Computed values

tetragonal RbK2H2F [I4/mmm, No. 139], +1.5% biaxial strain parallel to (001) | LDA | volume per atom: 20 Å³ per atom
hexagonal CuTiSn [P6_3mc, No. 186] | PET-OMAD-S (machine-learned potential) (remark: without LO-TO splitting) | maximum zone-center phonon frequency (no LO-TO splitting): 237 cm⁻¹
cubic MgMo2O4 [Fd-3m, No. 227], at 12 GPa | r2SCAN+SOC | volume per atom: 11 Å³ per atom
tetragonal Sr2Ca2Bi2S [I4/mmm, No. 139], uniaxial [001] strain of -4.5% | HSE06 | lowest zone-centre optic mode frequency (negative when imaginary): 35.85 cm⁻¹
trigonal Pb5SnTe6 [P-3m1, No. 164] | vdW-DF3-opt2 | calculated band-gap energy: 0.6 eV
9R-BaRuO3 [R-3m, No. 166], +5.4% shear, axes [1-100] and [11-20] | HSE06 | density of states within about 0.4 eV of the Fermi energy: 0.359 states/eV per atom | strain energy Es: 6.213 meV atom⁻¹ | shearing stress (τ): 2.443 GPa
cubic HfScZnGa [F-43m, No. 216] | HSE06 | lowest zone-centre optic mode frequency (negative when imaginary): 147.1 cm⁻¹
tetragonal TiGeO4 [I-4m2, No. 119] | HSE06 | unit-cell edge length a: 3.692 Å | unit-cell parameter c: 9.614 Å | calculated density: 4.675 g cm⁻³ | mean NN distance: 1.892 Å